Cd12Ag21Cs4 (P-3) was studied in r2SCAN+rVV10, where its cell volume per atom equals 27.0 Å3/atom. The (001) face of Au3Cu6Ge (P21/m) was studied in r²SCAN, where its electron work function equals 4.74 eV. InSn2P2O8F5 (P21/c) was studied in r²SCAN, where its density ρ equals 4.03 g/cm³, its energy above the convex hull of competing phases equals 17 meV per atom and its cohesive energy per atom equals 4.77 eV atom⁻¹. FeMnNaO4 (Pmmn) was studied in r²SCAN (remark: the magnetic order is undecided), where its magnetic moment equals 0.00 μ_B/atom.